DFT (r2SCAN) predicts that Ir1 Sc3 (space group Pnma) has a formation energy from the elements of -0.66 eV/atom.

DFT (r2SCAN) predicts that Sr2ZnS3 (space group Pnma) has a single-particle level of the hole polaron measured from the VBM of 0.55 eV and a self-trapped hole (STH) binding energy of 0.05 eV.

DFT (r2SCAN) gives interstitial N in Ta3AlC (space group Cmcm) a binding energy of a single interstitial N atom of 1.18 eV, a relaxation volume Ω_rel of an interstitial nitrogen atom of 6.8 Å³ and a N-induced change in net cell magnetic moment (one atom added) of 0.00 μ_B.

r2SCAN+D4 predicts that Al2S3 (aluminium sulfide) (space group R-3m) has a shear elastic modulus of 26 GPa and an E of 66 GPa.

r2SCAN+rVV10 predicts that CuHgInTe3 (space group I-42d) has a volume of 31.4 Å³ per atom.

band alignment (HSE06, as a correction to r2SCAN) gives the (110) face of O6 Si2 Zr1 (space group C2/c) (remark: about 1.4 eV less on a face of like energy) a HSE06 CBO vs. InP of 2.80 eV.

hybrid DFT (HSE06) predicts that a neutral O-site vacancy in O7 Sn2 Sr3 (space group Cmcm) has a total magnetic moment difference (cell with one vacancy minus perfect cell) of 0.00 μ_B.

DFT (r2SCAN) predicts that Co2 O7 Ra3 (space group P2/c) has a net magnetization of 0.00 μB/atom.

r2SCAN+rVV10 predicts that the (010) face of Cd1 Cu2 S3 Sn1 Te1 (space group Cm) has a surface energy of 0.65 J/m^2.

r2SCAN+rVV10 predicts that the (01-2) face of Ni1 O15 V9 (space group P-1) has a surface energy of 1.61 J/m^2.

r2SCAN+rVV10 predicts that the (103) face of Na1 Pb4 Se5 (space group Immm) has a surface energy of 0.42 J/m^2.

r2SCAN+U, scaled to measurement predicts that Cd1 Mg5 S6 (space group C2/m) has a r2SCAN+U-derived photon energy of Mn(II) emission of 1.84 eV.

DFT (r2SCAN) gives Ag1 As2 Cd1 La1 (space group P3m1) a volume of 24.3 Å³ per atom.

DFT (r2SCAN) predicts that Ca1 Ge2 Pt1 (space group Immm) has a formation energy from the elements of -0.79 eV/atom.

DFT (r2SCAN) gives Li in an interstitial position in As1 Pt1 (space group P-3m1) a binding energy of a single interstitial Li atom of 1.30 eV, an insertion voltage V_ins (one Li atom added) of 1.30 V, a relaxation volume Ω_rel of an interstitial lithium atom of 4.8 Å³ and a Li-induced change in net cell magnetic moment (one atom added) of 0.00 μ_B.

DFT (r2SCAN) gives kononovite (NaMg(SO4)F) a mass density of 2.95 g/cm^3, a signed distance to the hull of all other phases (positive above) of -13 meV per atom and a cohesion energy of 4.64 eV/atom.